Simulation summary

With GGA-PBEsol, we obtain for Pb3S2Se in P-3m1, no. 164 (remark: doubtful: the gap is so narrow that the bands may be crossed or inverted) a calculated energy band gap of 0.03 eV.
Calculations on Cu3NbS2Te2 in Cmm2, no. 35 with PET-OMat-S (machine-learned potential) (remark: without LO-TO splitting) yield a highest-frequency Γ mode without LO–TO splitting of 375 cm^-1.